Formula & Symmetry & Method & Result \\
\hline
NaBiIn$_2$Br$_6$ & P2$_1$/c, monoclinic & r²SCAN+rVV10 & mean Bader basin volume (Na) 9.6 Å³; mean Bader basin volume (Bi) 21.7 Å³; mean Bader basin volume (In) 29.9 Å³; mean Bader basin volume (Br) 38.5 Å³ \\
Sr$_2$BiBr & R-3m, rhombohedral & r²SCAN+rVV10 & mean Bader basin volume (Sr) 22.1 Å³; mean Bader basin volume (Bi) 58.8 Å³; mean Bader basin volume (Br) 44.8 Å³ \\